First-principles data

tetragonal copper cadmium germanium selenide(100) surface, 11.5 Å thick layer by r²SCAN => E_vac − E_CBM 4.87 eV
Ga6TeS2Se3 (P321) by PET-OMAD-S+D3(BJ) (machine-learned potential) => formation enthalpy -0.54 eV atom⁻¹
BP (boron phosphide) (P-6m2), sheet, 3L by rev-vdW-DF2 => E_vac − E_CBM 4.47 eV
Hf3S5Se (Cm), sheet, 2L by optB88-vdW => E_vac − E_CBM 5.35 eV
In2GaTe3 (P-3m1) by r²SCAN => electronic DOS in a window of about ±0.4 eV centered on the Fermi energy 0.416 states/eV per atom
BiVSe4 (P2/m), sheet, 2L by PBE+D3(BJ) (remark: doubtful: the cells may differ in a second way, such as a distortion that only some of them made, so their differences needn't come from the stated change) => electronic DOS in a window of about ±0.2 eV centered on the Fermi energy 0.332 states/eV per atom
Al2O3 (alumina) (R-3), neutral Al vacancy (site 3 of 3), cell size N_atoms = 40 by GGA-PBE => total magnetization of the cell 2.999 Bohr magnetons, maximum site-projected spin moment 0.429 Bohr magnetons
NbWS4 (Pm), sheet, 1L nanosheet by PBE+D3(BJ) => formation enthalpy -0.95 eV atom⁻¹